* high-temperature lithium tetrahydroborate: QSGW with the vertex Eg (QSGW with vertex corrections) 10.44 eV, minimum direct band gap from QSGW with vertex corrections 10.83 eV
* MgS (space group F-43m): QSGW with the vertex Eg (QSGW with vertex corrections) 5.50 eV, minimum direct band gap from QSGW with vertex corrections 5.50 eV